1. Zn-Cu compound Zn<sub>3</sub>Cu [P6<sub>3</sub>/mmc, hexagonal]: DFT (PBEsol) intrinsic resistivity at 300 K 3.7 μΩ-cm
2. vanadium tungsten molybdenum silicide VW<sub>2</sub>MoSi<sub>8</sub> [Pmmm, orthorhombic]: DFT (PBEsol) intrinsic resistivity at 300 K 24.3 μΩ-cm
3. ruthenium aluminum phosphide Ru<sub>2</sub>AlP [P4/mmm, tetragonal]: DFT (PBEsol) intrinsic resistivity at 300 K 6.0 μΩ-cm
4. Mg-Rh-Al compound MgRh<sub>2</sub>Al [P4/mmm, tetragonal]: DFT (PBEsol) intrinsic resistivity at 300 K 3.1 μΩ-cm
5. TiMo3 [P4/nmm]: r2SCAN meta-GGA intrinsic resistivity at 300 K 8.8 μΩ-cm
6. yttrium lithium silicide Y<sub>2</sub>LiSi<sub>2</sub> [P4/mbm, tetragonal]: r2SCAN meta-GGA intrinsic resistivity at 300 K 55.4 μΩ-cm
7. zirconium hafnium nitride ZrHf<sub>3</sub>N<sub>4</sub> [I4/mmm, tetragonal]: r2SCAN meta-GGA intrinsic resistivity at 300 K 16.6 μΩ-cm
8. Mg-Hf-Zr-Cu compound Mg<sub>2</sub>HfZrCu<sub>4</sub> [P4/mmm, tetragonal]: r2SCAN meta-GGA intrinsic resistivity at 300 K 16.3 μΩ-cm
9. hafnium cobalt silicide HfCo<sub>2</sub>Si<sub>2</sub> [I4/mmm, tetragonal]: r2SCAN meta-GGA intrinsic resistivity at 300 K 12.3 μΩ-cm
10. palladium (Pd) [R-3m, rhombohedral]: DFT (PBEsol) intrinsic resistivity at 300 K 15.0 μΩ-cm [experimental value: Pd (Fm-3m): resistivity 10.8 μΩ cm (bulk value)]
11. Ta-Al compound TaAl [I4<sub>1</sub>/amd, tetragonal]: DFT (PBEsol) intrinsic resistivity at 300 K 23.3 μΩ-cm [experimental value: TaAl (phase not stated): resistivity 27 μΩ cm]
12. Al-Pd-Ni-In compound AlPdNiIn [F-43m, cubic]: r2SCAN meta-GGA (remark: doubtful: two programs disagree under PBEsol) intrinsic resistivity at 300 K 10.8 μΩ-cm
13. Ti4CSb2N [P-3m1]: r2SCAN meta-GGA intrinsic resistivity at 300 K 23.5 μΩ-cm
14. Ru-Ni-Al compound RuNiAl<sub>2</sub> [Fm-3m, cubic]: r2SCAN meta-GGA intrinsic resistivity at 300 K 7.3 μΩ-cm
15. V-Rh-Cu compound VRh<sub>2</sub>Cu [Ama2, orthorhombic]: DFT (PBEsol) intrinsic resistivity at 300 K 44.8 μΩ-cm
16. IrCuAl4 [C2/m]: r2SCAN meta-GGA intrinsic resistivity at 300 K 17.1 μΩ-cm